Computed values

Within r2SCAN, WC-type molybdenum phosphide ((10-10) biaxial strain, ε∥ = +4.5%, ε⊥ = 0) is found to have a N(E) within ~0.2 eV of EF of 0.415 states/eV per atom, a mean magnitude of the group velocity on the Fermi surface of 5.829 10⁵ m/s, an orientationally averaged unscreened plasma frequency of 5.087 eV, a (ρλ)_avg over directions of 12.20 10⁻¹⁶ Ω m², a strain energy per atom of 95.55 meV/atom and an average of the two in-plane principal stresses (tension taken as positive) of 21.27 GPa.